Computed values

PBEsol + non-self-consistent spin-orbit coupling on rescaled r2SCAN geometries predicts that a freestanding 0.72 nm (0001) film of TaN (P-6m2) (5 atomic layers, Ta-terminated on both sides, ordered O adlayer of 6.7 atoms/nm² on the top surface, T = 300 K, transport along [11-20]) (remark: not checked against measurements; a slightly lower magnetic state may exist) has a ballistic conductance per width (Fermi level shifted by -0.2 eV) of 8.05 G₀/nm, a ballistic conductance per width (Fermi level shifted by -0.1 eV) of 7.79 G₀/nm, a ballistic conductance per width (Fermi level shifted by +0.1 eV) of 6.46 G₀/nm and a ballistic conductance per width (Fermi level shifted by +0.2 eV) of 5.28 G₀/nm.
r2SCAN predicts that a free-standing 1.85 nm thick (010) film of TiSi2 (Fddd) (with a the shortest axis and c the longest, 27 atomic layers, both faces Si-terminated and cut 0.72 Å above the next Ti layer, 300 K, current along [100]) (remark: not checked against measurements) has a ballistic conductance per width (Fermi level shifted by -0.2 eV) of 14.8 G₀/nm, a ballistic conductance per width (Fermi level shifted by -0.1 eV) of 14.0 G₀/nm, a ballistic conductance per width (Fermi level shifted by +0.1 eV) of 11.6 G₀/nm and a ballistic conductance per width (Fermi level shifted by +0.2 eV) of 10.8 G₀/nm.
r2SCAN predicts that a freestanding 1.49 nm (0001) film of Ru (P6₃/mmc) (7-monolayer film, J ∥ [1-100], 300 K) (remark: not checked against measurements) has a ballistic conductance per width of 30.0 G₀/nm, a ballistic conductance per cross-sectional area of 1.56 ×10¹⁵ S/m², a ratio to the bulk's ballistic conductance per area of 1.11 and a ratio to the bulk's conductivity (at the same constant relaxation time) of 0.907.
RPBE on rescaled r2SCAN geometries gives a freestanding 0.84 nm (001) film of NiSi (Pnma) (12-atomic-layer slab, both surfaces Si-terminated, unrelaxed spacing of 0.59 Å to the subsurface Ni layer, ordered O adlayer (5.9 atoms/nm²) on the top surface, T = 300 K, transport along [010]) (remark: not checked against measurements) a ballistic conductance per width of 5.67 G₀/nm, a ballistic conductance per cross-sectional area of 0.517 ×10¹⁵ S/m², a ratio to the bulk's ballistic conductance per area of 0.918 and a ratio to the bulk's conductivity (at the same constant relaxation time) of 0.653.
r2SCAN predicts that a freestanding 1.17 nm (001) film of TaAs (I4₁md) (thickness: 8 atomic layers, termination: asymmetric (Ta on top), temperature: 300 K, transport axis: in-plane <100> with the higher conductance) (remark: not checked against measurements; a lower magnetic state may have been missed; magnetic here, unlike the bulk, perhaps spuriously) has a ballistic conductance per width of 4.04 G₀/nm, a ballistic conductance per cross-sectional area of 0.267 ×10¹⁵ S/m², a ratio to the bulk's ballistic conductance per area of 6.55, a ratio to the bulk's conductivity (at the same constant relaxation time) of 4.69 and a share of the ballistic conductance in the majority spin channel of 54 %.
PBEsol on rescaled r2SCAN geometries gives a freestanding 0.49 nm (100) film of PtAl (P2₁3) (at 300 K, transport along the less conducting in-plane <100> axis, 4 atomic layers thick, two Al/Pt surfaces each cut 0.92 Å above the adjacent Al/Pt layer) (remark: not checked against measurements) a ballistic conductance per width of 4.11 G₀/nm, a ballistic conductance per cross-sectional area of 0.654 ×10¹⁵ S/m², a ratio to the bulk's ballistic conductance per area of 3.13 and a ratio to the bulk's conductivity (at the same constant relaxation time) of 3.97.
RPBE on rescaled r2SCAN geometries gives a freestanding 1.12 nm (111) film of RuAl (Pm-3m) (13 atomic layers, Al-terminated on both sides, ordered H adlayer of 6.5 atoms/nm² on the top surface, T = 300 K, transport along [10-1]) (remark: not checked against measurements) a ballistic conductance per width (Fermi level shifted by -0.2 eV) of 12.8 G₀/nm, a ballistic conductance per width (Fermi level shifted by -0.1 eV) of 12.2 G₀/nm, a ballistic conductance per width (Fermi level shifted by +0.1 eV) of 9.92 G₀/nm and a ballistic conductance per width (Fermi level shifted by +0.2 eV) of 9.09 G₀/nm.
PBEsol on rescaled r2SCAN geometries predicts that a freestanding 0.63 nm (110) film of RhAl (Pm-3m) (slab of 3 atomic layers, ordered Cl adlayer (8 atoms/nm²) on the top surface, 300 K, transport along [1-10]) (remark: not checked against measurements; the adsorbed atoms are so close that they probably repel and overlap) has a ballistic conductance per width (Fermi level shifted by -0.2 eV) of 2.34 G₀/nm, a ballistic conductance per width (Fermi level shifted by -0.1 eV) of 2.96 G₀/nm, a ballistic conductance per width (Fermi level shifted by +0.1 eV) of 3.01 G₀/nm and a ballistic conductance per width (Fermi level shifted by +0.2 eV) of 2.69 G₀/nm.